Relaxed structures from a DFT study of the reaction NH3(g) + CH3* → NH2* + CH4(g) (exchange with a surface group; the molecule's H atom bonds to the surface group's C atom, and the rest of the molecule stays on the surface) at a surface Ga atom on otherwise clean GaN(10-10), with one Sc atom in the nearest like top site that isn't bonded to the site

They can include metastable forms and reference structures, such as a clean host or a free molecule. Learned potentials proposed many of the starting structures, and made any amorphous part.

A slab (CGa47H23N49Sc), relaxed in r2SCAN+rVV10 with the first 48 atoms held:
121
Lattice="12.7076 0 0 0 10.3482 0 0 0 25" pbc="T T F"
H 0 4.658 6
H 3.177 4.658 6
H 6.354 4.658 6
H 9.531 4.658 6
H 0 9.832 6
H 3.177 9.832 6
H 6.354 9.832 6
H 9.531 9.832 6
H 0 2.281 6.529
H 3.177 2.281 6.529
H 6.354 2.281 6.529
H 9.531 2.281 6.529
H 0 7.455 6.529
H 3.177 7.455 6.529
H 6.354 7.455 6.529
H 9.531 7.455 6.529
Ga 0 0 7.483
Ga 3.177 0 7.483
Ga 6.354 0 7.483
Ga 9.531 0 7.483
N 0 1.949 7.483
N 3.177 1.949 7.483
N 6.354 1.949 7.483
N 9.531 1.949 7.483
Ga 0 5.174 7.483
Ga 3.177 5.174 7.483
Ga 6.354 5.174 7.483
Ga 9.531 5.174 7.483
N 0 7.123 7.483
N 3.177 7.123 7.483
N 6.354 7.123 7.483
N 9.531 7.123 7.483
Ga 1.589 2.587 8.4
Ga 4.765 2.587 8.4
Ga 7.942 2.587 8.4
Ga 11.119 2.587 8.4
N 1.589 4.536 8.4
N 4.765 4.536 8.4
N 7.942 4.536 8.4
N 11.119 4.536 8.4
Ga 1.589 7.761 8.4
Ga 4.765 7.761 8.4
Ga 7.942 7.761 8.4
Ga 11.119 7.761 8.4
N 1.589 9.71 8.4
N 4.765 9.71 8.4
N 7.942 9.71 8.4
N 11.119 9.71 8.4
N 1.594 1.93 10.218
N 4.766 1.931 10.211
N 7.929 1.931 10.221
N 11.121 1.935 10.224
Ga 1.585 5.125 10.241
Ga 4.767 5.132 10.236
Ga 7.945 5.123 10.243
N 1.588 7.092 10.218
N 4.766 7.097 10.221
N 7.943 7.093 10.218
N 11.121 7.092 10.222
Ga 1.586 10.321 10.238
Ga 4.766 10.326 10.236
Ga 7.943 10.323 10.237
Ga 11.12 10.323 10.24
Ga 11.12 5.122 10.254
Ga 0.022 2.587 11.139
Ga 3.184 2.578 11.149
Ga 9.511 2.581 11.121
Ga 0.002 7.749 11.108
Ga 3.172 7.757 11.096
Ga 6.357 7.767 11.091
Ga 9.533 7.755 11.1
N 3.176 9.688 11.148
Ga 6.337 2.568 11.163
N 0.007 4.529 11.178
N 3.185 4.526 11.159
N 6.345 4.516 11.158
N 9.527 4.523 11.173
N 0 9.686 11.158
N 6.358 9.699 11.158
N 9.529 9.692 11.16
N 3.224 1.93 12.952
N 6.346 1.936 13.008
N 9.502 1.911 12.988
N 12.683 1.91 12.989
Ga 3.106 5.099 13.024
Ga 6.418 5.116 13.016
N 0.023 7.08 13.018
N 3.156 7.076 13.005
N 6.36 7.073 12.985
N 9.529 7.078 12.995
Ga 3.205 10.343 13.03
Ga 12.677 10.323 13.05
Ga 0.036 5.097 13.107
Ga 9.511 5.118 13.101
Ga 6.352 10.341 13.053
Ga 9.538 10.318 13.057
Ga 11.095 2.727 13.578
Ga 4.763 7.904 13.582
Ga 7.943 7.9 13.623
Ga 11.124 7.891 13.625
Ga 1.592 7.965 13.637
Ga 7.927 2.667 13.842
N 4.768 4.517 13.841
N 1.604 4.402 13.903
N 7.932 4.521 13.933
N 11.122 4.515 13.9
N 4.772 9.684 13.871
N 7.941 9.697 13.913
N 11.112 9.684 13.903
N 1.594 9.776 13.904
Ga 4.768 2.542 13.964
Sc 1.634 2.461 14.118
H 4.773 4.831 14.812
H 7.963 0.631 15.275
N 7.935 1.627 15.608
C 4.51 2.094 15.887
H 4.712 1.036 16.067
H 7.091 1.764 16.157
H 8.735 1.812 16.203
H 3.478 2.278 16.227
H 5.125 2.716 16.546

A slab (CGa47H23N49Sc), relaxed in r2SCAN+rVV10 with the first 48 atoms held:
121
Lattice="12.7076 0 0 0 10.3482 0 0 0 25" pbc="T T F"
H 0 4.658 6
H 3.177 4.658 6
H 6.354 4.658 6
H 9.531 4.658 6
H 0 9.832 6
H 3.177 9.832 6
H 6.354 9.832 6
H 9.531 9.832 6
H 0 2.281 6.529
H 3.177 2.281 6.529
H 6.354 2.281 6.529
H 9.531 2.281 6.529
H 0 7.455 6.529
H 3.177 7.455 6.529
H 6.354 7.455 6.529
H 9.531 7.455 6.529
Ga 0 0 7.483
Ga 3.177 0 7.483
Ga 6.354 0 7.483
Ga 9.531 0 7.483
N 0 1.949 7.483
N 3.177 1.949 7.483
N 6.354 1.949 7.483
N 9.531 1.949 7.483
Ga 0 5.174 7.483
Ga 3.177 5.174 7.483
Ga 6.354 5.174 7.483
Ga 9.531 5.174 7.483
N 0 7.123 7.483
N 3.177 7.123 7.483
N 6.354 7.123 7.483
N 9.531 7.123 7.483
Ga 1.589 2.587 8.4
Ga 4.765 2.587 8.4
Ga 7.942 2.587 8.4
Ga 11.119 2.587 8.4
N 1.589 4.536 8.4
N 4.765 4.536 8.4
N 7.942 4.536 8.4
N 11.119 4.536 8.4
Ga 1.589 7.761 8.4
Ga 4.765 7.761 8.4
Ga 7.942 7.761 8.4
Ga 11.119 7.761 8.4
N 1.589 9.71 8.4
N 4.765 9.71 8.4
N 7.942 9.71 8.4
N 11.119 9.71 8.4
N 1.59 1.929 10.216
N 4.759 1.927 10.208
N 7.929 1.93 10.225
N 11.128 1.932 10.224
Ga 1.586 5.131 10.24
Ga 4.763 5.138 10.233
Ga 7.945 5.131 10.241
N 1.594 7.094 10.219
N 4.767 7.097 10.219
N 7.938 7.097 10.221
N 11.122 7.093 10.221
Ga 1.589 10.318 10.238
Ga 4.765 10.316 10.238
Ga 7.941 10.315 10.244
Ga 11.12 10.317 10.243
Ga 11.125 5.125 10.254
Ga 0.027 2.587 11.144
Ga 3.178 2.579 11.145
Ga 6.321 2.564 11.139
Ga 9.526 2.58 11.097
Ga 0.006 7.748 11.104
Ga 3.184 7.753 11.118
Ga 6.345 7.773 11.111
Ga 9.532 7.762 11.096
N 3.174 9.684 11.142
N 0.009 4.529 11.181
N 3.184 4.526 11.158
N 6.344 4.511 11.157
N 9.527 4.52 11.175
N 0.002 9.687 11.158
N 6.354 9.705 11.16
N 9.531 9.699 11.167
N 3.219 1.927 12.937
N 6.334 1.925 13.014
N 9.51 1.908 12.995
N 12.681 1.912 12.997
Ga 3.1 5.107 13.02
Ga 6.397 5.143 13.002
N 0.024 7.078 13.013
N 3.161 7.078 13.007
N 6.354 7.08 12.981
N 9.537 7.078 12.989
Ga 3.225 10.331 13.021
Ga 0.044 5.098 13.111
Ga 9.536 5.134 13.095
Ga 6.339 10.316 13.081
Ga 9.525 10.308 13.091
Ga 12.681 10.322 13.051
Ga 7.923 2.727 13.623
Ga 11.103 2.731 13.601
Ga 7.944 7.906 13.599
Ga 11.129 7.893 13.621
Ga 1.595 7.966 13.619
N 4.769 4.508 13.835
Ga 4.763 7.854 13.753
N 1.61 4.401 13.918
N 7.931 4.527 13.915
N 11.128 4.52 13.908
N 4.763 9.686 13.883
N 7.933 9.69 13.901
N 11.118 9.684 13.9
N 1.601 9.776 13.901
Ga 4.751 2.53 13.968
Sc 1.646 2.451 14.12
H 4.769 4.794 14.812
N 4.839 7.3 15.782
C 4.375 2.111 15.874
H 4.027 1.079 15.969
H 5.649 6.747 16.047
H 4.007 6.839 16.139
H 4.914 8.216 16.222
H 3.627 2.796 16.3
H 5.265 2.211 16.501

A slab (Ga47H19N49Sc), relaxed in r2SCAN+rVV10 with the first 48 atoms held:
116
Lattice="12.7076 0 0 0 10.3482 0 0 0 25" pbc="T T F"
H 0 4.658 6
H 3.177 4.658 6
H 6.354 4.658 6
H 9.531 4.658 6
H 0 9.832 6
H 3.177 9.832 6
H 6.354 9.832 6
H 9.531 9.832 6
H 0 2.281 6.529
H 3.177 2.281 6.529
H 6.354 2.281 6.529
H 9.531 2.281 6.529
H 0 7.455 6.529
H 3.177 7.455 6.529
H 6.354 7.455 6.529
H 9.531 7.455 6.529
Ga 0 0 7.483
Ga 3.177 0 7.483
Ga 6.354 0 7.483
Ga 9.531 0 7.483
N 0 1.949 7.483
N 3.177 1.949 7.483
N 6.354 1.949 7.483
N 9.531 1.949 7.483
Ga 0 5.174 7.483
Ga 3.177 5.174 7.483
Ga 6.354 5.174 7.483
Ga 9.531 5.174 7.483
N 0 7.123 7.483
N 3.177 7.123 7.483
N 6.354 7.123 7.483
N 9.531 7.123 7.483
Ga 1.589 2.587 8.4
Ga 4.765 2.587 8.4
Ga 7.942 2.587 8.4
Ga 11.119 2.587 8.4
N 1.589 4.536 8.4
N 4.765 4.536 8.4
N 7.942 4.536 8.4
N 11.119 4.536 8.4
Ga 1.589 7.761 8.4
Ga 4.765 7.761 8.4
Ga 7.942 7.761 8.4
Ga 11.119 7.761 8.4
N 1.589 9.71 8.4
N 4.765 9.71 8.4
N 7.942 9.71 8.4
N 11.119 9.71 8.4
N 1.579 1.925 10.205
N 4.767 1.928 10.202
N 7.928 1.933 10.233
N 11.132 1.934 10.232
Ga 1.58 5.126 10.24
Ga 4.766 5.138 10.232
Ga 7.947 5.126 10.246
N 1.585 7.09 10.216
N 4.771 7.099 10.22
N 7.941 7.094 10.223
N 11.121 7.091 10.223
Ga 1.581 10.318 10.237
Ga 4.766 10.32 10.236
Ga 7.945 10.317 10.246
Ga 11.122 10.319 10.246
Ga 11.128 5.12 10.257
Ga 3.166 2.584 11.106
Ga 6.32 2.567 11.146
Ga 9.532 2.579 11.109
N 3.187 4.532 11.15
Ga 0.001 7.752 11.113
Ga 3.172 7.751 11.09
Ga 6.357 7.776 11.098
Ga 9.535 7.761 11.105
N 3.175 9.677 11.132
Ga 0.035 2.578 11.178
N 0.011 4.521 11.183
N 6.341 4.515 11.167
N 9.528 4.519 11.174
N 0.001 9.688 11.163
N 6.353 9.708 11.169
N 9.531 9.698 11.166
N 3.207 1.917 12.862
N 0.004 1.911 13.038
N 6.322 1.931 13.048
N 9.513 1.908 13.005
Ga 3.102 5.108 13.017
Ga 6.396 5.139 13.02
N 0.024 7.071 13.014
N 3.167 7.077 12.999
N 6.35 7.082 12.997
N 9.531 7.077 12.997
Ga 3.188 10.34 12.999
Ga 0.049 5.088 13.116
Ga 9.543 5.131 13.097
Ga 6.357 10.328 13.093
Ga 9.533 10.309 13.094
Ga 12.686 10.332 13.068
Ga 7.931 2.728 13.639
Ga 11.124 2.721 13.617
Ga 4.756 7.926 13.595
Ga 7.947 7.906 13.627
Ga 11.131 7.889 13.629
Ga 1.591 7.951 13.633
Ga 4.691 2.553 13.897
N 1.622 4.419 13.915
N 4.767 4.506 13.858
N 7.936 4.527 13.909
N 11.129 4.515 13.904
N 4.751 9.71 13.883
N 7.939 9.693 13.901
N 11.119 9.678 13.9
N 1.603 9.756 13.894
Sc 1.743 2.478 14.205
H 4.753 4.821 14.828
N 3.734 2.121 15.539
H 3.884 1.133 15.744
H 3.98 2.63 16.38
